First-principles data

With PBEsol on r²SCAN geometries, we obtain for Be migration by the vacancy mechanism in Nb in Im-3m (on Nb's site, paired with a vacancy of Nb) (remark: not checked against measurements) an Em (3D) of 0.95 eV, a maximum saddle-point energy of the dopant-moving jumps, with the lowest dopant–vacancy pair as zero of 0.95 eV and an Eb(solute–vacancy), with Eb > 0 for attraction of 0.41 eV.
With PBEsol on r²SCAN geometries, we obtain for Mo_i diffusion in titanium monosilicide (TiSi) in Pnma (setting with b shortest and a longest) (remark: not checked against measurements) a migration energy along [010] of 0.76 eV, an Em (3D) of 1.09 eV, a dissolution energy of Mo at the rate-limiting saddle point (reference: bulk molybdenum) of 6.06 eV, a ΔE (true interstitial − most stable form, on a host atom's site) of 0.16 eV and an activation energy for migration as a true interstitial, with no stop on a host atom's site of 0.61 eV.
With PBEsol on r²SCAN geometries, we obtain for vacancy-assisted lanthanum migration in pentatitanium trisilicide (Ti5Si3) in P6_3/mcm (on the Ti sublattice, in a pair with one Ti vacancy) (remark: not checked against measurements; an upper bound; activation energies built on it missed their lab check) a migration energy along [001] of 2.99 eV, an upper bound on the migration barrier for three-dimensional diffusion of 4.54 eV and a maximum saddle-point energy of the dopant-moving jumps, with the lowest dopant–vacancy pair as zero of 0.70 eV.
With optB86b-vdW on r²SCAN geometries, we obtain for vacancy-mediated nickel self-diffusion in trinickel silicide (Ni3Si) in Pm-3m (diffusion of a constituent element) (remark: not checked against measurements; an upper bound; activation energies built on it missed their lab check) an Em (3D) of 1.02 eV.
Calculations on vacancy-assisted gallium migration in hafnium (Hf) in P6_3/mmc (on the Hf sublattice, in a pair with one Hf vacancy) with RPBE on r²SCAN geometries (remark: not checked against measurements) yield an in-plane migration barrier, (001) plane of 0.82 eV, an upper bound on the migration barrier for three-dimensional diffusion of 0.84 eV, a maximum saddle-point energy of the dopant-moving jumps, with the lowest dopant–vacancy pair as zero of 0.69 eV and an Eb(solute–vacancy), with Eb > 0 for attraction of 0.05 eV.
Calculations on Pt migration by the vacancy mechanism in CuAl2 in I4/mcm (starting from Pt on Al's site and a vacancy of Al, whose lowest pair has Pt moved to Cu's site) with r2SCAN (remark: not checked against measurements; activation energies built on it missed their lab check) yield a migration energy along [001] of 0.97 eV, an upper bound on the migration barrier for three-dimensional diffusion of 1.01 eV and a maximum saddle-point energy of the dopant-moving jumps, with the lowest dopant–vacancy pair as zero of 0.97 eV.
Calculations on Fe migration by the interstitial mechanism in Mo3Si in Pm-3n with RPBE on r²SCAN geometries (remark: not checked against measurements) yield an Em (3D) of 0.90 eV and a dissolution energy of Fe at the rate-limiting saddle point (reference: bulk iron) of 5.43 eV.
With RPBE on r²SCAN geometries, we obtain for Os migration by the interstitial mechanism in Ti2AlN in P63/mmc (remark: not checked against measurements) an in-plane migration barrier, (001) plane of 0.53 eV and a dissolution energy of Os at the rate-limiting saddle point (reference: bulk osmium) of 2.42 eV.
With RPBE on r²SCAN geometries, we obtain for vacancy-assisted iridium migration in tantalum mononitride (TaN) in P-6m2 (on the Ta sublattice, in a pair with one Ta vacancy) (remark: not checked against measurements; activation energies built on it missed their lab check) an in-plane migration barrier, (001) plane of 3.93 eV, an upper bound on the migration barrier for three-dimensional diffusion of 4.55 eV and a maximum saddle-point energy of the dopant-moving jumps, with the lowest dopant–vacancy pair as zero of 3.42 eV.
With optB86b-vdW on r²SCAN geometries, we obtain for In migration by the vacancy mechanism in W2C in P-31m (on W's site, paired with a vacancy of W) (remark: not checked against measurements; activation energies built on it missed their lab check) an in-plane migration barrier, (001) plane of 3.63 eV, an upper bound on the migration barrier for three-dimensional diffusion of 3.86 eV and a maximum saddle-point energy of the dopant-moving jumps, with the lowest dopant–vacancy pair as zero of 3.63 eV.
With RPBE on r²SCAN geometries, we obtain for vacancy-assisted molybdenum migration in zirconium monocarbide (ZrC) in Fm-3m (on the Zr sublattice, in a pair with one Zr vacancy) (remark: not checked against measurements; a lower path may be missing; activation energies built on it missed their lab check) an Em (3D) of 5.42 eV and a maximum saddle-point energy of the dopant-moving jumps, with the lowest dopant–vacancy pair as zero of 5.42 eV.
With r2SCAN, we obtain for Na migration by the interstitial mechanism in VN in P-6m2 (remark: not checked against measurements; a structure wasn't relaxed in its final electronic state) a migration energy along [001] of 0.74 eV, an Em (3D) of 0.93 eV and a dissolution energy of Na at the rate-limiting saddle point (reference: bulk sodium) of 12.14 eV.
Calculations on Li_i diffusion in hafnium monocarbide (HfC) in Fm-3m with RPBE on r²SCAN geometries (remark: not checked against measurements) yield an Em (3D) of 1.50 eV and a dissolution energy of Li at the rate-limiting saddle point (reference: bulk lithium) of 5.14 eV.
Calculations on Si_i diffusion in c-boron arsenide (path: the lowest for long-range travel, charge 0) with HSE06 (remark: not checked against measurements) yield a migration energy barrier of 1.90 eV.
With r2SCAN, we obtain for phosphorus-vacancy-assisted migration of phosphorus-site arsenic in cubic indium(III) phosphide in F-43m (path: the lowest for long-range travel, charge -1) a migration energy barrier of 2.16 eV.
With PBEsol, we obtain for diffusion of the pair of substitutional Cl and a vacancy on Al sites along the Σ5 (310)[001] symmetric tilt grain boundary in CsCl-type RhAl (remark: not checked against measurements) a migration barrier along [001] of 1.73 eV, a migration barrier along [1-30] of 4.80 eV, a lowest-direction migration energy relative to bulk of -0.42 eV and a migration barrier in the easiest direction minus the bulk's, plus the segregation energy of -2.90 eV.
Calculations on Hf migration by the vacancy mechanism in Al3Sc in Pm-3m (starting from Hf on Al's site and a vacancy of Al, whose lowest pair has Hf moved to Sc's site) with r2SCAN (remark: not checked against measurements; an upper bound; activation energies built on it missed their lab check) yield an Em (3D) of 1.45 eV and a maximum saddle-point energy of the dopant-moving jumps, with the lowest dopant–vacancy pair as zero of 0.87 eV.
With optB86b-vdW on r²SCAN geometries, we obtain for Sn_i diffusion in Ta4N5 in I4/m (remark: not checked against measurements) a migration energy along [001] of 4.77 eV, an upper bound on the migration barrier for three-dimensional diffusion of 5.33 eV and a dissolution energy of Sn at the rate-limiting saddle point (reference: bulk tin) of 10.11 eV.
With optB86b-vdW on r²SCAN geometries, we obtain for vacancy-assisted manganese migration in tungsten (W) in Pm-3n (on the W sublattice, in a pair with one W vacancy) (remark: not checked against measurements) an Em (3D) of 2.68 eV, a maximum saddle-point energy of the dopant-moving jumps, with the lowest dopant–vacancy pair as zero of 2.43 eV and an Eb(solute–vacancy), with Eb > 0 for attraction of 0.00 eV.
Calculations on Au_i diffusion in diniobium nitride (Nb2N) in P-31m with PBEsol on r²SCAN geometries (remark: not checked against measurements; a lower, disordered structure isn't counted) yield an in-plane migration barrier, (001) plane of 1.04 eV, an upper bound on the migration barrier for three-dimensional diffusion of 2.46 eV and a dissolution energy of Au at the rate-limiting saddle point (reference: bulk gold) of 7.69 eV.
With PBEsol on r²SCAN geometries, we obtain for vacancy-assisted yttrium migration in niobium trialuminide (NbAl3) in I4/mmm (on the Al sublattice, in a pair with one Al vacancy) (remark: not checked against measurements; activation energies built on it missed their lab check) an in-plane migration barrier, (001) plane of 1.69 eV, an upper bound on the migration barrier for three-dimensional diffusion of 2.34 eV and a maximum saddle-point energy of the dopant-moving jumps, with the lowest dopant–vacancy pair as zero of 1.69 eV.
Calculations on Au_i diffusion in Ta4N3 in I4/mmm (defect rock salt, vacancies ordered) with PBEsol on r²SCAN geometries (remark: not checked against measurements; a lower path may be missing) yield an in-plane migration barrier, (001) plane of 4.53 eV, an upper bound on the migration barrier for three-dimensional diffusion of 4.98 eV and a dissolution energy of Au at the rate-limiting saddle point (reference: bulk gold) of 10.39 eV.
With HSE06, we obtain for aluminum-vacancy-assisted migration of aluminum-site beryllium in theta-aluminium oxide (path: the lowest for long-range travel along one line, charge -4) (remark: the pair may not be bound; not checked against measurements) a migration energy barrier of 2.30 eV.
With HSE06, we obtain for aluminum-vacancy-assisted migration of aluminum-site zinc in zincblende aluminum arsenide (path: the lowest for long-range travel, charge -4) (remark: the pair may not be bound; not checked against measurements) a migration energy barrier of 1.75 eV.
Calculations on Cr migration by the interstitial mechanism in Mo2C in Pbcn (axes a < c < b) with PBEsol on r²SCAN geometries (remark: not checked against measurements) yield a migration energy along [001] of 0.96 eV, an Em (3D) of 1.44 eV and a dissolution energy of Cr at the rate-limiting saddle point (reference: bulk chromium) of 5.15 eV.
Calculations on Pd_i diffusion in rhodium silicide (RhSi) in Pnma (short axis b, intermediate axis a, long axis c) with PBEsol on r²SCAN geometries (remark: not checked against measurements) yield a migration energy along [010] of 0.59 eV, an Em (3D) of 1.82 eV, a dissolution energy of Pd at the rate-limiting saddle point (reference: bulk palladium) of 3.46 eV, a ΔE (true interstitial − most stable form, on a host atom's site) of 0.16 eV and an activation energy for migration as a true interstitial, with no stop on a host atom's site of 1.62 eV.
Calculations on diffusion of the pair of substitutional P and a vacancy on Si sites in bulk fluorite CoSi2 with RPBE (remark: not checked against measurements) yield an activation energy for migration of 1.77 eV.
Calculations on Ge migration by the vacancy mechanism in NbN in P-6m2 (on Nb's site, paired with a vacancy of Nb) with optB86b-vdW on r²SCAN geometries (remark: not checked against measurements; activation energies built on it missed their lab check) yield an in-plane migration barrier, (001) plane of 2.34 eV, an upper bound on the migration barrier for three-dimensional diffusion of 3.37 eV and a maximum saddle-point energy of the dopant-moving jumps, with the lowest dopant–vacancy pair as zero of 0.08 eV.
Calculations on Os_i diffusion in Nb4N3 in I4/mmm with RPBE on r²SCAN geometries (remark: not checked against measurements) yield an in-plane migration barrier, (001) plane of 2.61 eV, an upper bound on the migration barrier for three-dimensional diffusion of 3.21 eV and a dissolution energy of Os at the rate-limiting saddle point (reference: bulk osmium) of 8.68 eV.
With PBEsol on r²SCAN geometries, we obtain for Sc migration by the vacancy mechanism in RuTi in Pm-3m (starting from Sc on Ru's site and a vacancy of Ru, whose lowest pair has Sc moved to Ti's site) (remark: not checked against measurements; a structure wasn't relaxed in its final electronic state; an upper bound; activation energies built on it missed their lab check) an Em (3D) of 4.36 eV and a maximum saddle-point energy of the dopant-moving jumps, with the lowest dopant–vacancy pair as zero of 2.64 eV.
Calculations on interstitial vanadium diffusion in Ta5N6 in P6_3/mcm with optB86b-vdW on r²SCAN geometries (remark: not checked against measurements; a lower path may be missing; may be a little too low, as the path may rely on the cell's periodic images) yield an in-plane migration barrier, (001) plane of 3.89 eV, an upper bound on the migration barrier for three-dimensional diffusion of 6.52 eV and a dissolution energy of V at the rate-limiting saddle point (reference: bulk vanadium) of 4.84 eV.
With r2SCAN, we obtain for diffusion of the interstitial H along the coincidence interface of tetragonal MoSi2(110) with N-terminated TiN(111) (coincidence-site match of 4:9 surface cells, θ = 0.1°, TiN strain 0.9%, 0.6%) (remark: this method missed its lab check; an idealized interface) a migration barrier along [-111] of 0.92 eV, a migration barrier in the plane, perpendicular to [-111] of 0.92 eV, a lowest-direction migration energy relative to bulk of 0.56 eV and a migration barrier in the easiest direction minus the bulk's, plus the segregation energy of -0.79 eV.